Relaxed structures from a DFT study of an N vacancy near the interface of Si3N4 on the polar faces of GaN

They can include metastable forms and reference structures, such as a clean host or a free molecule. Learned potentials proposed many of the starting structures, and made any amorphous part.

A periodic cell (Ga150H42N291Si100, charge +1), relaxed in HSE06:
583
Lattice="11.0371 11.4701 0 -11.9201 11.4701 0 -0.2932 -0.2245 23.9293" pbc="T T T"
H -4.219 10.29 0.015
H 7.266 10.272 0.012
N -1.29 1.267 0.412
N -1.754 12.698 0.439
N 0.066 6.622 0.545
N -0.409 18.098 0.535
N -2.251 4.377 0.606
N -2.738 15.874 0.676
N 5.721 16.443 0.73
N 2.178 8.852 0.842
N -0.927 9.633 0.783
N -7.163 11.08 0.775
N 4.311 11.085 0.759
N -4.913 13.427 0.814
N 6.562 13.429 0.79
N 3.402 14.18 0.827
N 0.322 15.034 0.826
N -5.779 16.449 0.78
N 1.737 20.32 0.834
N -1.371 21.111 0.785
N 0.796 3.56 0.925
N 3.065 5.765 0.872
N -3.15 7.349 0.916
N -6.198 8.072 0.89
N 5.275 8.078 0.901
N -10.219 11.892 0.864
N 1.251 11.899 0.853
N -8.055 14.176 0.853
N 2.627 17.24 0.871
N -3.606 18.827 0.93
N -4.048 10.392 1.003
N 7.429 10.401 0.998
Ga 8.298 13.963 1.242
Ga -2.237 10.969 1.318
Ga 9.239 10.968 1.312
Ga -3.17 13.967 1.254
Ga 0.423 1.652 1.4
Ga -0.514 4.89 1.421
Ga -3.607 5.549 1.427
Ga 4.764 6.261 1.423
Ga 1.807 7.029 1.391
Ga -1.325 7.844 1.352
Ga 0.852 10.182 1.395
Ga 6.092 11.734 1.434
Ga 2.941 12.369 1.447
Ga -0.032 13.148 1.356
Ga -6.203 14.637 1.426
Ga 5.256 14.639 1.388
Ga -0.968 16.342 1.409
Ga 4.326 17.724 1.403
Ga 1.349 18.492 1.36
Ga -1.777 19.31 1.352
Ga 0.415 21.64 1.401
Ga 2.648 4.081 1.523
Ga -7.549 9.329 1.492
Ga 3.928 9.341 1.493
Ga -5.377 11.732 1.45
Ga -8.526 12.362 1.463
Ga 2.145 15.55 1.458
Ga -4.064 17.032 1.465
Ga -4.465 8.605 1.558
Ga 7.01 8.612 1.564
N -2.67 2.505 3.252
N -0.505 4.833 3.335
N -3.585 5.54 3.348
N -1.359 7.843 3.309
N -2.251 10.935 3.296
N 9.229 10.942 3.287
N -0.081 13.21 3.333
N -3.115 13.973 3.271
N 5.221 14.729 3.349
N -0.949 16.301 3.331
N 1.257 18.555 3.346
N -1.807 19.317 3.311
N 0.364 1.735 3.355
N 2.589 3.999 3.442
N 4.821 6.314 3.391
N 1.705 7.085 3.364
N -7.559 9.359 3.41
N 3.918 9.363 3.411
N 0.822 10.12 3.365
N -5.378 11.66 3.402
N 6.099 11.664 3.387
N -8.435 12.413 3.412
N 3.042 12.415 3.397
N -6.255 14.727 3.381
N 2.133 15.468 3.399
N -4.038 17.019 3.384
N 4.386 17.782 3.372
N 0.382 21.589 3.369
N -4.464 8.606 3.459
N 7.011 8.612 3.465
Ga 6.576 13.464 3.945
Ga 0.812 3.509 4.007
Ga -2.26 4.265 3.981
Ga 3.038 5.809 4.01
Ga -0.043 6.602 4.025
Ga -3.117 7.328 4.01
Ga 2.131 8.863 4.028
Ga -0.941 9.647 3.98
Ga -4.014 10.422 4.009
Ga 7.461 10.427 4.003
Ga -10.224 11.912 4.001
Ga 1.247 11.922 3.983
Ga -1.822 12.705 3.993
Ga 9.653 12.705 3.997
Ga -4.896 13.46 3.965
Ga 3.467 14.203 4.018
Ga 0.366 14.978 3.994
Ga -2.702 15.736 3.985
Ga -5.809 16.498 4.029
Ga 5.673 16.496 4.005
Ga 2.592 17.272 3.973
Ga -0.486 18.068 4.014
Ga -3.561 18.803 4.021
Ga 1.691 20.324 4.023
Ga -1.382 21.114 3.978
Ga -6.239 8.077 4.055
Ga 5.237 8.083 4.061
Ga -7.123 11.149 4.062
Ga 4.351 11.157 4.053
Ga -8 14.193 4.051
N -2.258 4.273 5.928
N -5.354 5.031 5.947
N -0.947 9.645 5.937
N -4.908 13.453 5.936
N 6.572 13.456 5.917
N 0.371 14.979 5.949
N -2.702 15.742 5.936
N 2.587 17.273 5.938
N -1.388 21.116 5.934
N -1.383 1.222 5.954
N 0.814 3.509 5.958
N 3.028 5.803 5.964
N -0.06 6.58 5.966
N -3.129 7.339 5.95
N -6.245 8.092 5.988
N 5.231 8.092 5.993
N -9.342 8.871 5.97
N 2.135 8.873 5.974
N -4.019 10.41 5.96
N 7.459 10.413 5.953
N -7.129 11.155 6.004
N 4.348 11.157 5.994
N -10.226 11.924 5.968
N 1.25 11.926 5.956
N -1.824 12.69 5.957
N -8.011 14.208 5.994
N 3.466 14.212 5.967
N -5.801 16.5 5.969
N -0.503 18.05 5.959
N -3.573 18.811 5.96
Ga 0.384 1.729 6.626
Ga -2.714 2.492 6.582
Ga 2.583 4.02 6.611
Ga -0.495 4.787 6.595
Ga -3.59 5.552 6.562
Ga -6.689 6.296 6.593
Ga 4.791 6.298 6.611
Ga 1.717 7.085 6.604
Ga -1.372 7.876 6.603
Ga -4.469 8.621 6.577
Ga 7.008 8.623 6.577
Ga -7.578 9.366 6.615
Ga 3.9 9.369 6.613
Ga -10.665 10.146 6.622
Ga 0.812 10.151 6.621
Ga -2.259 10.909 6.615
Ga 9.219 10.908 6.609
Ga -5.355 11.675 6.606
Ga 6.123 11.678 6.592
Ga -8.467 12.429 6.633
Ga 3.009 12.435 6.614
Ga -0.058 13.2 6.62
Ga -3.153 13.96 6.591
Ga -6.239 14.711 6.604
Ga 5.237 14.713 6.581
Ga 2.14 15.493 6.592
Ga -0.937 16.257 6.59
Ga -4.032 17.02 6.57
Ga 1.276 18.551 6.591
Ga -1.812 19.345 6.601
N -2.72 2.498 8.533
N -0.485 4.79 8.545
N -3.597 5.568 8.499
N -6.689 6.289 8.54
N 1.718 7.086 8.544
N -4.48 8.627 8.522
N 6.995 8.625 8.52
N -3.163 13.965 8.543
N 5.226 14.709 8.532
N 2.136 15.49 8.55
N -0.929 16.26 8.541
N -4.041 17.033 8.507
N 1.276 18.557 8.533
N -1.811 19.372 8.55
N 0.39 1.727 8.596
N 2.579 4.017 8.568
N 4.789 6.285 8.556
N -1.369 7.903 8.551
N -7.584 9.355 8.555
N 3.893 9.353 8.551
N -10.661 10.145 8.591
N 0.816 10.147 8.592
N -2.265 10.907 8.576
N 9.215 10.907 8.567
N -5.371 11.664 8.568
N 6.107 11.665 8.552
N -8.471 12.434 8.586
N 3.005 12.437 8.569
N -0.053 13.198 8.593
N -6.251 14.706 8.555
Ga -2.273 4.302 9.125
Ga -0.054 6.602 9.143
Ga -3.142 7.357 9.125
Ga -6.242 8.08 9.142
Ga 5.234 8.078 9.146
Ga -2.714 15.768 9.132
Ga -0.494 18.069 9.138
Ga -3.585 18.823 9.121
Ga -1.393 1.226 9.187
Ga 0.834 3.512 9.245
Ga -5.351 5.017 9.151
Ga 3.015 5.798 9.21
Ga -9.344 8.856 9.222
Ga 2.134 8.859 9.223
Ga -4.037 10.397 9.197
Ga 7.442 10.396 9.182
Ga -7.158 11.138 9.186
Ga 4.318 11.141 9.166
Ga -1.834 12.697 9.196
Ga -4.928 13.448 9.201
Ga 6.549 13.45 9.178
Ga -8.021 14.218 9.228
Ga 3.456 14.222 9.206
Ga 0.392 14.985 9.235
Ga -5.792 16.485 9.17
Ga 2.573 17.27 9.195
Ga -0.933 9.677 9.287
Ga -10.213 11.909 9.283
Ga 1.266 11.913 9.277
Ga -1.374 21.147 9.281
N -2.282 4.344 11.049
N -3.132 7.383 11.041
N -3.578 18.845 11.035
N -1.42 1.241 11.126
N -5.339 4.985 11.102
N -0.063 6.636 11.063
N -6.23 8.045 11.081
N 5.242 8.037 11.084
N 7.424 10.391 11.149
N -7.202 11.09 11.123
N 4.274 11.09 11.1
N -1.86 12.713 11.136
N 6.545 13.432 11.145
N -2.724 15.807 11.056
N -5.782 16.451 11.123
N 2.563 17.275 11.141
N -0.503 18.103 11.058
N 0.826 3.526 11.243
N 3.003 5.799 11.158
N -9.336 8.832 11.181
N 2.142 8.832 11.181
N -4.057 10.397 11.17
N -4.933 13.432 11.172
N -8.025 14.225 11.185
N 3.452 14.229 11.162
N 0.384 14.999 11.23
N -0.929 9.74 11.324
N -10.206 11.895 11.261
N 1.275 11.898 11.258
N -1.37 21.21 11.314
Ga -0.519 4.869 11.65
Ga -2.71 2.563 11.678
Ga -3.612 5.628 11.706
Ga 4.794 6.242 11.727
Ga -6.683 6.25 11.705
Ga -1.385 7.895 11.75
Ga -4.481 8.587 11.713
Ga 6.995 8.583 11.701
Ga -7.55 9.277 11.749
Ga 3.929 9.28 11.743
Ga -5.453 11.63 11.736
Ga 6.029 11.626 11.7
Ga -3.149 14.032 11.704
Ga -0.962 16.336 11.652
Ga -4.049 17.091 11.716
Ga -1.832 19.364 11.729
Ga 0.347 1.707 11.841
Ga 1.67 7.052 11.82
Ga 3.049 12.434 11.846
Ga -0.09 13.184 11.843
Ga -6.258 14.688 11.796
Ga 5.221 14.69 11.767
Ga 1.23 18.521 11.817
Ga 2.602 4.049 11.934
Ga -2.355 11.002 11.863
Ga 9.121 10.998 11.852
Ga -8.436 12.43 11.87
Ga 2.158 15.524 11.913
Ga -10.555 10.104 12.006
Ga 0.926 10.107 12.004
H 0.201 1.498 13.385
H 3.324 12.598 13.437
H -0.232 12.992 13.386
N -2.541 2.948 13.529
N 5.641 11.466 13.528
H -8.198 12.585 13.458
N -0.687 5.197 13.588
N -3.4 5.78 13.621
N -6.467 6.095 13.602
N 5.002 6.081 13.633
N -4.495 8.278 13.608
N 6.974 8.268 13.59
N -5.838 11.49 13.574
N -2.982 14.417 13.556
N -1.13 16.666 13.586
N -3.841 17.241 13.632
N -1.932 19.282 13.625
N 1.394 7.128 13.744
N -1.478 7.807 13.654
N -7.424 8.673 13.744
N 4.052 8.672 13.738
N 0.949 18.605 13.742
N 2.937 4.261 13.819
N 2.487 15.755 13.793
N 8.565 11.46 13.916
N -6.368 14.601 13.914
N 5.114 14.602 13.86
H -0.027 4.522 13.998
Si -2.337 4.57 14.048
N -9.914 9.819 13.967
N 1.553 9.818 13.954
N -2.915 11.475 13.951
H -0.468 16.001 14.01
H -7.217 9.608 14.124
H 4.263 9.608 14.115
H -5.398 14.853 14.136
H 6.081 14.851 14.092
Si -2.772 16.04 14.078
Si -3.526 18.88 14.144
Si -3.078 7.412 14.16
Si -5.987 7.602 14.196
Si 5.489 7.599 14.193
Si -0.214 6.822 14.287
Si -0.67 18.303 14.263
H 0.449 2.633 14.438
Si -7.392 16.109 14.404
Si 4.091 16.115 14.352
Si 2.374 8.343 14.47
H -2.181 10.976 14.497
H 9.3 10.968 14.468
H -0.006 14.118 14.468
Si 1.935 19.81 14.48
Si -4.537 11.191 14.636
Si 6.937 11.179 14.596
Si -6.336 12.813 14.615
Si 5.131 12.799 14.552
Si -3.098 13.19 14.726
Si 8.371 13.175 14.681
N 0.535 3.378 15.133
N 6.793 12.843 15.249
N 0.094 14.865 15.157
Si 2.149 3.899 15.276
Si -10.577 10.599 15.265
Si 0.885 10.596 15.251
N -4.678 12.852 15.308
Si 1.713 15.383 15.262
N -10.406 12.277 15.528
N 1.054 12.274 15.503
N -2.297 4.318 15.713
N -0.815 10.627 15.698
N -2.729 15.788 15.744
N -1.245 22.11 15.679
N 2.898 14.211 15.833
N -3.458 19.331 15.847
N -1.403 1.816 15.872
N 5.695 7.649 15.904
N -5.787 7.651 15.909
N -3.004 7.853 15.876
N -4.901 10.182 15.941
N 6.573 10.18 15.905
N -7.288 11.947 15.947
N 4.196 11.937 15.88
N -1.834 13.298 15.924
N -8.606 14.22 15.908
N -0.85 18.247 16.012
Si -0.894 3.432 16.11
N -0.379 6.761 16.056
N 4.233 16.303 16.083
N 2.788 8.04 16.154
N -8.677 8.053 16.172
Si -1.321 14.923 16.174
N -7.287 16.303 16.153
Si -0.117 0.803 16.264
H -2.424 5.125 16.305
Si -0.557 12.261 16.291
Si 2.56 12.648 16.266
Si -8.935 12.658 16.343
N 1.894 5.232 16.399
Si -4.442 8.593 16.439
Si 7.037 8.602 16.421
H -2.889 16.573 16.358
N 1.481 16.723 16.4
Si -1.657 7.58 16.912
Si -7.106 7.929 16.901
Si 4.363 7.95 16.864
N -10.186 10.047 16.918
N 1.302 10.043 16.887
Si -6.217 10.87 16.934
Si 5.261 10.878 16.892
Si -2.127 19.05 16.892
H 5.952 13.538 17.046
Si 4.059 14.81 16.967
H -5.616 13.567 17.056
Si -7.499 14.83 17.076
Si 3.369 5.427 17.229
Si 0.458 5.669 17.196
Si 2.977 16.864 17.198
Si 0.023 17.21 17.154
Si -0.344 10.189 17.313
Si -0.809 21.678 17.302
N -7.231 9.574 17.542
N 4.24 9.588 17.497
N -0.498 4.137 17.593
Si -8.969 9.16 17.603
Si 2.508 9.162 17.595
N -0.884 15.675 17.62
N 5.211 13.821 17.691
H -4.679 6.269 17.765
N -6.318 13.837 17.751
H -5.14 17.55 17.841
N 2.14 12.827 17.915
N -1.614 20.381 17.928
N -0.166 0.341 17.99
N -1.095 8.869 17.973
N -0.593 11.771 18.015
N -9.406 12.876 17.989
N -2.041 6.421 18.105
N 4.017 6.747 18.08
N 7.123 8.81 18.13
N 6.397 11.608 18.143
N -2.545 17.901 18.086
N 3.603 18.167 18.095
N -4.384 8.782 18.152
N -5.061 11.612 18.183
N 3.032 15.471 18.194
N 3.339 4.053 18.289
H 1.619 12.075 18.339
H -9.912 12.105 18.398
H -3.149 13.572 18.572
N 0.135 18.202 18.589
Si -3.582 6.048 18.715
Si -1.747 3.842 18.814
N 0.704 6.439 18.771
Si 7.393 10.406 18.84
Si -4.019 17.47 18.793
Si -4.1 10.367 18.878
Si 2.204 14.2 18.928
Si 2.457 2.781 19.023
N -3.412 4.377 19.033
Si -6.01 12.763 19.145
Si 5.445 12.76 19.112
N -2.302 13.659 19.127
Si -1.901 15.349 19.055
N -1.961 2.166 19.168
N -9.354 8.815 19.332
N 2.066 8.82 19.299
N -3.621 15.896 19.342
Si -1.113 0.681 19.411
Si -0.901 6.44 19.427
Si -1.56 12.142 19.431
H 8.096 13.519 19.408
Si -1.38 17.971 19.373
N -2.483 10.637 19.507
N 9 10.674 19.485
Si -1.804 20.755 19.624
Si -4.976 8.127 19.71
Si 6.564 8.199 19.691
Si -1.326 9.268 19.666
Si 4.255 6.512 19.818
Si 3.801 17.755 19.813
N 4.53 11.431 19.921
N -6.962 11.477 19.945
Si 1.138 18.718 19.93
N 0.94 2.815 20.005
Si 1.83 7.148 19.977
N 0.825 14.493 19.952
N -1.079 4.847 20.056
N 3.323 13.77 20.133
N -1.029 16.436 20.079
N -3.955 6.855 20.219
N 4.951 8.069 20.202
N 4.928 16.379 20.176
N -6.601 16.484 20.187
N -4.438 18.354 20.242
Si -4.472 4.097 20.331
N -1.518 7.735 20.347
N -6.579 7.92 20.264
N -4.857 9.765 20.304
N 6.683 9.828 20.293
N -8.367 13.886 20.279
N -5.681 14.029 20.338
N 5.922 13.962 20.334
N 2.101 17.321 20.261
N -2.038 19.239 20.313
Si -4.886 15.552 20.442
Si 1.724 10.045 20.548
N 1.685 11.776 20.48
Si -9.73 10.01 20.587
N -9.761 11.726 20.55
Si 0.652 16.116 20.602
N -0.443 21.317 20.562
N -0.01 9.851 20.651
Si -7.165 14.946 20.738
Si -6.696 9.743 20.803
Si 4.816 9.807 20.76
Si 3.313 12.197 20.786
Si -8.16 12.271 20.806
Si 4.415 14.824 20.758
Si -0.036 3.912 20.909
Si 0.684 13.062 21.04
Si 1.117 1.451 21.145
N -0.935 12.397 21.137
H -0.823 22.092 21.115
N -0.499 0.802 21.2
H -0.363 10.665 21.164
Si -2.769 7.385 21.456
H 0.368 8.153 21.477
Si -3.238 18.848 21.468
N 0.24 18.821 21.544
H -0.309 19.677 21.485
N 0.832 7.243 21.554
N 3.159 9.897 21.628
N -8.313 9.847 21.68
Si -4.215 10.106 21.898
Si 7.269 10.111 21.901
N -4.087 4.33 22.08
N -3.557 11.761 22.142
N 7.924 11.766 22.161
N -4.578 15.779 22.17
N -1.2 3.044 22.334
N 0.645 4.743 22.268
N -3.274 8.754 22.289
N 8.194 8.755 22.313
N 0.316 16.292 22.312
N -1.91 6.072 22.387
N -5.934 10.156 22.393
N 5.543 10.175 22.374
N -7.423 15.145 22.437
N 4.084 15.095 22.417
N -2.39 17.499 22.361
Si -1.645 1.185 22.497
H -5.971 6.115 22.54
H -4.351 12.286 22.523
N -7.813 12.407 22.479
N 3.623 12.403 22.46
Si -2.114 12.727 22.502
N 1.23 13.768 22.525
N -1.808 14.499 22.519
N 1.702 2.246 22.59
H 5.501 6.134 22.601
H 7.138 12.29 22.561
Si -0.62 17.698 22.64
Si -0.126 6.23 22.66
Si -2.507 4.459 22.785
Si -2.963 15.865 22.829
Si 4.056 10.826 22.936
Si 5.359 16.187 22.908
Si -7.411 10.821 22.954
Si 2.979 13.868 23.037
Si -0.069 14.815 23.035
Si -6.138 16.198 22.961
Si -8.448 13.872 23.057
Si 0.511 3.315 23.182
H -1.283 9.398 23.694
H 1.5 20.1 23.744
H -1.726 20.865 23.695
H -3.491 7.293 23.838
H -6.454 7.907 23.802
H 5.023 7.901 23.813
H 1.939 8.622 23.752
H -3.951 18.75 23.85
